Calculated properties

- the gas-phase ligand exchange Ni(CH2CHCH2)2 + GeH4 → NiH(CH2CHCH2) + GeH3CH2CHCH2: transition-state theory with Eckart tunneling on PBE0-D3(BJ)//ωB97X-D3(BJ) (remark: not checked against measurements) log10 of the bimolecular rate constant in cm³/(molecule·s) at 100 °C (high-pressure limit) -27.7, log10 of the bimolecular rate constant in cm³/(molecule·s) at 200 °C (high-pressure limit) -23.1, log10 of the bimolecular rate constant in cm³/(molecule·s) at 300 °C (high-pressure limit) -20.7, log10 of the bimolecular rate constant in cm³/(molecule·s) at 400 °C (high-pressure limit) -19.5
- the gas-phase ligand exchange AlH(CH3)2 + SiH4 → AlH2(CH3) + SiH3CH3: transition-state theory with Eckart tunneling on PW6B95-D3(BJ)//ωB97X-D3(BJ) (remark: not checked against measurements) log10 of the bimolecular rate constant in cm³/(molecule·s) at 100 °C (high-pressure limit) -26.1, log10 of the bimolecular rate constant in cm³/(molecule·s) at 200 °C (high-pressure limit) -23.5, log10 of the bimolecular rate constant in cm³/(molecule·s) at 300 °C (high-pressure limit) -21.7, log10 of the bimolecular rate constant in cm³/(molecule·s) at 400 °C (high-pressure limit) -20.5
- gas-phase ligand exchange Cu(dmap)2 + SiH2I2 → Cu(dmap)I + SiH2IOCH(CH2N(CH3)2)(CH3), dmap: 1-dimethylamino-2-propoxide: transition-state theory with Eckart tunneling on ωB97M-V//ωB97X-D3(BJ) (remark: not checked against measurements; part of the path wasn't followed, so the barrier may be higher; overstated, as the saddle lies below the reactants) log10 of the bimolecular rate constant in cm³/(molecule·s) at 100 °C (high-pressure limit) -9.8, log10 of the bimolecular rate constant in cm³/(molecule·s) at 200 °C (high-pressure limit) -10.6, log10 of the bimolecular rate constant in cm³/(molecule·s) at 300 °C (high-pressure limit) -11.6, log10 of the bimolecular rate constant in cm³/(molecule·s) at 400 °C (high-pressure limit) -12.3
- SiH<sub>2</sub>(CH<sub>3</sub>)(N(CH<sub>3</sub>)<sub>2</sub>)(g) + SiH<sub>4</sub>(g) → SiH<sub>3</sub>N(CH<sub>3</sub>)<sub>2</sub>(g) + SiH<sub>3</sub>CH<sub>3</sub>(g): transition-state theory with Eckart tunneling on PW6B95-D3(BJ)//ωB97X-D3(BJ) (remark: not checked against measurements) log10 of the bimolecular rate constant in cm³/(molecule·s) at 100 °C (high-pressure limit) -49.1, log10 of the bimolecular rate constant in cm³/(molecule·s) at 200 °C (high-pressure limit) -41.7, log10 of the bimolecular rate constant in cm³/(molecule·s) at 300 °C (high-pressure limit) -36.9, log10 of the bimolecular rate constant in cm³/(molecule·s) at 400 °C (high-pressure limit) -33.5
- the gas-phase silylation NiCl2 + SiHCl3 → Ni(SiCl3)Cl + HCl: transition-state theory with Eckart tunneling on CCSD(T)//ωB97X-D3(BJ) (ωB97X-V for some structures) (remark: not checked against measurements; a large T1 diagnostic; needs a change of spin, so may be far slower; another path, which needs no crossing of spins, may set the rate; its basis overbinds saddles with such heavy atoms, so the barrier is probably too low) log10(k<sub>∞</sub>/cm³ molecule⁻¹ s⁻¹) at 100 °C on the singlet surface -18.9, log10(k<sub>∞</sub>/cm³ molecule⁻¹ s⁻¹) at 200 °C on the singlet surface -17.7, log10(k<sub>∞</sub>/cm³ molecule⁻¹ s⁻¹) at 300 °C on the singlet surface -16.9, log10(k<sub>∞</sub>/cm³ molecule⁻¹ s⁻¹) at 400 °C on the singlet surface -16.4
- gas-phase abstraction MoH2(EtCp)2 + NH2 → MoH(EtCp)2 + NH3: transition-state theory with Eckart tunneling on ωB97M-V//ωB97X-D3(BJ) (remark: not checked against measurements; overstated, as the saddle lies below the reactants) log10 of the bimolecular rate constant in cm³/(molecule·s) at 100 °C (high-pressure limit) -12.2, log10 of the bimolecular rate constant in cm³/(molecule·s) at 200 °C (high-pressure limit) -12.4, log10 of the bimolecular rate constant in cm³/(molecule·s) at 300 °C (high-pressure limit) -12.5, log10 of the bimolecular rate constant in cm³/(molecule·s) at 400 °C (high-pressure limit) -12.5
- the gas-phase protolysis Ru(acac)2(CO)2 + N2H4 → Ru(NH2NH)(acac)(CO)2 + Hacac, Hacac: acetylacetone (enol), acac: acetylacetonate: transition-state theory with Eckart tunneling on PW6B95-D3(BJ)//ωB97X-D3(BJ) (remark: the same calculation in ωB97M-V missed its lab check on rates) log10 of the bimolecular rate constant in cm³/(molecule·s) at 100 °C (high-pressure limit) -27.4, log10 of the bimolecular rate constant in cm³/(molecule·s) at 200 °C (high-pressure limit) -24.7, log10 of the bimolecular rate constant in cm³/(molecule·s) at 300 °C (high-pressure limit) -22.9, log10 of the bimolecular rate constant in cm³/(molecule·s) at 400 °C (high-pressure limit) -21.6
- gas-phase protonolysis WOF<sub>4</sub> + HN(CH<sub>3</sub>)<sub>2</sub> → WO(N(CH<sub>3</sub>)<sub>2</sub>)F<sub>3</sub> + HF: transition-state theory with Eckart tunneling on ωB97M-V//ωB97X-D3(BJ) (remark: this method missed its lab check on rates) log10 of the bimolecular rate constant in cm³/(molecule·s) at 100 °C (high-pressure limit) -17.8, log10 of the bimolecular rate constant in cm³/(molecule·s) at 200 °C (high-pressure limit) -16.9, log10 of the bimolecular rate constant in cm³/(molecule·s) at 300 °C (high-pressure limit) -16.3, log10 of the bimolecular rate constant in cm³/(molecule·s) at 400 °C (high-pressure limit) -15.9
- gas-phase formation of In(SiHCl<sub>2</sub>)F<sub>2</sub> and HF from InF<sub>3</sub> and SiH<sub>2</sub>Cl<sub>2</sub> by silylation: transition-state theory with Eckart tunneling on r2SCAN-D4//ωB97X-D3(BJ) (remark: not checked against measurements) log10 of the bimolecular rate constant in cm³/(molecule·s) at 100 °C (high-pressure limit) -23.9, log10 of the bimolecular rate constant in cm³/(molecule·s) at 200 °C (high-pressure limit) -21.8, log10 of the bimolecular rate constant in cm³/(molecule·s) at 300 °C (high-pressure limit) -20.4, log10 of the bimolecular rate constant in cm³/(molecule·s) at 400 °C (high-pressure limit) -19.4
- gas-phase ligand exchange Ti(CH3)2Cp2 + BH3 → TiH(CH3)Cp2 + BH2CH3: transition-state theory with Eckart tunneling on PBE0-D3(BJ)//ωB97X-D3(BJ) (remark: not checked against measurements; overstated, as the saddle lies below the reactants) log10 of the bimolecular rate constant in cm³/(molecule·s) at 100 °C (high-pressure limit) -12.5, log10 of the bimolecular rate constant in cm³/(molecule·s) at 200 °C (high-pressure limit) -12.8, log10 of the bimolecular rate constant in cm³/(molecule·s) at 300 °C (high-pressure limit) -12.9, log10 of the bimolecular rate constant in cm³/(molecule·s) at 400 °C (high-pressure limit) -13.0
- protolytic elimination of HBr from WBr3Cl2 + HCl to form WBr2Cl3 in the gas phase: transition-state theory with Eckart tunneling on r2SCAN-D4//ωB97X-D3(BJ) (remark: the same calculation in ωB97M-V missed its lab check on rates; strong spin-orbit coupling is left out) log10 of the bimolecular rate constant in cm³/(molecule·s) at 100 °C (high-pressure limit) -14.0, log10 of the bimolecular rate constant in cm³/(molecule·s) at 200 °C (high-pressure limit) -14.0, log10 of the bimolecular rate constant in cm³/(molecule·s) at 300 °C (high-pressure limit) -13.9, log10 of the bimolecular rate constant in cm³/(molecule·s) at 400 °C (high-pressure limit) -13.8
- gas-phase ligand exchange TaH3Cp2 + SiH2Cl2 → TaH2Cp2Cl + SiH3Cl: transition-state theory with Eckart tunneling on PW6B95-D3(BJ)//ωB97X-D3(BJ) (remark: not checked against measurements; part of the path wasn't followed, so the barrier may be higher) log10 of the bimolecular rate constant in cm³/(molecule·s) at 100 °C (high-pressure limit) -23.6, log10 of the bimolecular rate constant in cm³/(molecule·s) at 200 °C (high-pressure limit) -21.8, log10 of the bimolecular rate constant in cm³/(molecule·s) at 300 °C (high-pressure limit) -20.5, log10 of the bimolecular rate constant in cm³/(molecule·s) at 400 °C (high-pressure limit) -19.6
- vapor-phase conversion of RhCl3 and SiH2Cl2 into RhHCl2 and SiHCl3 by exchange of ligands: transition-state theory with Eckart tunneling on r2SCAN-D4//ωB97X-D3(BJ) (remark: not checked against measurements; in ωB97M-V at 300 °C it's limited by collisions, so only an upper bound; a ground state's spin is unsure; needs a change of spin, so may be far slower; overstated, as the saddle lies below the reactants; a second search found a slower path, over a saddle) log10(k<sub>∞</sub>/cm³ molecule⁻¹ s⁻¹) at 100 °C on the singlet surface -9.6, log10(k<sub>∞</sub>/cm³ molecule⁻¹ s⁻¹) at 200 °C on the singlet surface -9.5, log10(k<sub>∞</sub>/cm³ molecule⁻¹ s⁻¹) at 300 °C on the singlet surface -9.5, log10(k<sub>∞</sub>/cm³ molecule⁻¹ s⁻¹) at 400 °C on the singlet surface -9.5
- the gas-phase ligand exchange Sn(N(CH3)2)4 + BH3 → SnH(N(CH3)2)3 + BH2N(CH3)2: transition-state theory with Eckart tunneling on r2SCAN-D4//ωB97X-D3(BJ) (remark: not checked against measurements; in ωB97M-V at 300 °C it's limited by collisions, so only an upper bound; overstated, as the saddle lies below the reactants) log10 of the bimolecular rate constant in cm³/(molecule·s) at 100 °C (high-pressure limit) -9.2, log10 of the bimolecular rate constant in cm³/(molecule·s) at 200 °C (high-pressure limit) -9.2, log10 of the bimolecular rate constant in cm³/(molecule·s) at 300 °C (high-pressure limit) -9.1, log10 of the bimolecular rate constant in cm³/(molecule·s) at 400 °C (high-pressure limit) -9.1
- protolysis reaction HfI<sub>4</sub>(g) + CH<sub>3</sub>C(O)OH(g) → Hf(CH<sub>3</sub>C(O)O)I3(g) + HI(g): transition-state theory with Eckart tunneling on PW6B95-D3(BJ)//ωB97X-D3(BJ) (remark: the same calculation in ωB97M-V missed its lab check on rates) log10 of the bimolecular rate constant in cm³/(molecule·s) at 100 °C (high-pressure limit) -15.0, log10 of the bimolecular rate constant in cm³/(molecule·s) at 200 °C (high-pressure limit) -14.9, log10 of the bimolecular rate constant in cm³/(molecule·s) at 300 °C (high-pressure limit) -14.8, log10 of the bimolecular rate constant in cm³/(molecule·s) at 400 °C (high-pressure limit) -14.7
- the gas-phase insertion Si(CH3)4 + SiCl2 → CH3Si(CH3)2SiCl2CH3: transition-state theory with Eckart tunneling on ωB97M-V//ωB97X-D3(BJ) (remark: this method missed its lab check on rates; may be far slower at low pressure) log10 of the bimolecular rate constant in cm³/(molecule·s) at 100 °C (high-pressure limit) -30.9, log10 of the bimolecular rate constant in cm³/(molecule·s) at 200 °C (high-pressure limit) -27.6, log10 of the bimolecular rate constant in cm³/(molecule·s) at 300 °C (high-pressure limit) -25.3, log10 of the bimolecular rate constant in cm³/(molecule·s) at 400 °C (high-pressure limit) -23.7
- gas-phase oxidative addition of N<sub>2</sub>H<sub>4</sub> at Pt(CH<sub>3</sub>)<sub>2</sub>(cod) to form Pt(CH<sub>3</sub>)<sub>2</sub>(NH<sub>2</sub>)<sub>2</sub>(cod), cod: 1,5-cyclooctadiene: transition-state theory with Eckart tunneling on PW6B95-D3(BJ)//ωB97X-D3(BJ) (remark: the same calculation in ωB97M-V missed its lab check on rates; spin-contaminated; may be far slower at low pressure) log10 of the bimolecular rate constant in cm³/(molecule·s) at 100 °C (high-pressure limit) -50.9, log10 of the bimolecular rate constant in cm³/(molecule·s) at 200 °C (high-pressure limit) -43.1, log10 of the bimolecular rate constant in cm³/(molecule·s) at 300 °C (high-pressure limit) -38.0, log10 of the bimolecular rate constant in cm³/(molecule·s) at 400 °C (high-pressure limit) -34.3
- the gas-phase protolysis BBr2NH2 + NH3 → BBr(NH2)2 + HBr: transition-state theory with Eckart tunneling on CCSD(T)//ωB97X-D3(BJ) (remark: the same calculation in ωB97M-V missed its lab check on rates; its basis overbinds saddles with such heavy atoms, so the barrier is probably too low) log10 of the bimolecular rate constant in cm³/(molecule·s) at 100 °C (high-pressure limit) -16.6, log10 of the bimolecular rate constant in cm³/(molecule·s) at 200 °C (high-pressure limit) -15.9, log10 of the bimolecular rate constant in cm³/(molecule·s) at 300 °C (high-pressure limit) -15.4, log10 of the bimolecular rate constant in cm³/(molecule·s) at 400 °C (high-pressure limit) -15.0
- gas-phase oxidative addition Ru(PhEt) + H2S → RuH(PhEt)(SH), PhEt: ethylbenzene: transition-state theory with Eckart tunneling on ωB97M-V//ωB97X-D3(BJ) (ωB97X-V for some structures) (remark: this method missed its lab check on rates; in ωB97M-V at 300 °C it's limited by collisions, so only an upper bound; needs a change of spin, so may be far slower; overstated, as the saddle lies below the reactants; may be far slower at low pressure) decadic logarithm of the infinite-pressure rate coefficient in cm³ s⁻¹ molecule⁻¹ for the triplet route at 100 °C -9.4, decadic logarithm of the infinite-pressure rate coefficient in cm³ s⁻¹ molecule⁻¹ for the triplet route at 200 °C -9.3, decadic logarithm of the infinite-pressure rate coefficient in cm³ s⁻¹ molecule⁻¹ for the triplet route at 300 °C -9.3, decadic logarithm of the infinite-pressure rate coefficient in cm³ s⁻¹ molecule⁻¹ for the triplet route at 400 °C -9.3
- gas-phase formation of Si(OCH<sub>3</sub>)<sub>4</sub> and HF from SiF(OCH<sub>3</sub>)<sub>3</sub> and CH<sub>3</sub>OH by protonolysis: transition-state theory with Eckart tunneling on PW6B95-D3(BJ)//ωB97X-D3(BJ) (remark: the same calculation in ωB97M-V missed its lab check on rates) log10 of the bimolecular rate constant in cm³/(molecule·s) at 100 °C (high-pressure limit) -28.2, log10 of the bimolecular rate constant in cm³/(molecule·s) at 200 °C (high-pressure limit) -25.3, log10 of the bimolecular rate constant in cm³/(molecule·s) at 300 °C (high-pressure limit) -23.5, log10 of the bimolecular rate constant in cm³/(molecule·s) at 400 °C (high-pressure limit) -22.1
- gas-phase formation of Mo(CH<sub>3</sub>O)<sub>3</sub>F<sub>3</sub> and HF from Mo(CH<sub>3</sub>O)<sub>2</sub>F<sub>4</sub> and CH<sub>3</sub>OH by protonolysis: transition-state theory with Eckart tunneling on PW6B95-D3(BJ)//ωB97X-D3(BJ) (remark: the same calculation in ωB97M-V missed its lab check on rates) log10 of the bimolecular rate constant in cm³/(molecule·s) at 100 °C (high-pressure limit) -21.3, log10 of the bimolecular rate constant in cm³/(molecule·s) at 200 °C (high-pressure limit) -20.0, log10 of the bimolecular rate constant in cm³/(molecule·s) at 300 °C (high-pressure limit) -19.1, log10 of the bimolecular rate constant in cm³/(molecule·s) at 400 °C (high-pressure limit) -18.4
- gas-phase formation of MoH<sub>3</sub>(O)Cl and HCl from MoH<sub>2</sub>(O)Cl<sub>2</sub> and H<sub>2</sub> by protonolysis: transition-state theory with Eckart tunneling on PBE0-D3(BJ)//ωB97X-D3(BJ) (ωB97X-V for some structures) (remark: the same calculation in ωB97M-V missed its lab check on rates) log10 of the bimolecular rate constant in cm³/(molecule·s) at 100 °C (high-pressure limit) -29.2, log10 of the bimolecular rate constant in cm³/(molecule·s) at 200 °C (high-pressure limit) -25.6, log10 of the bimolecular rate constant in cm³/(molecule·s) at 300 °C (high-pressure limit) -23.2, log10 of the bimolecular rate constant in cm³/(molecule·s) at 400 °C (high-pressure limit) -21.6
- gas-phase conversion of WBr5 to W(SiHCl2)Br4 via silylation by SiH2Cl2 with release of HBr: transition-state theory with Eckart tunneling on PW6B95-D3(BJ)//ωB97X-D3(BJ) (remark: not checked against measurements; strong spin-orbit coupling is left out) log10 of the bimolecular rate constant in cm³/(molecule·s) at 100 °C (high-pressure limit) -29.2, log10 of the bimolecular rate constant in cm³/(molecule·s) at 200 °C (high-pressure limit) -26.2, log10 of the bimolecular rate constant in cm³/(molecule·s) at 300 °C (high-pressure limit) -24.2, log10 of the bimolecular rate constant in cm³/(molecule·s) at 400 °C (high-pressure limit) -22.8
- vapor-phase ligand metathesis of ReF<sub>6</sub> with SiH<sub>2</sub>Cl<sub>2</sub> giving ReClF<sub>5</sub> and SiH<sub>2</sub>ClF: transition-state theory with Eckart tunneling on ωB97M-V//ωB97X-D3(BJ) (remark: not checked against measurements; strong spin-orbit coupling is left out) log10 of the bimolecular rate constant in cm³/(molecule·s) at 100 °C (high-pressure limit) -30.0, log10 of the bimolecular rate constant in cm³/(molecule·s) at 200 °C (high-pressure limit) -26.8, log10 of the bimolecular rate constant in cm³/(molecule·s) at 300 °C (high-pressure limit) -24.7, log10 of the bimolecular rate constant in cm³/(molecule·s) at 400 °C (high-pressure limit) -23.3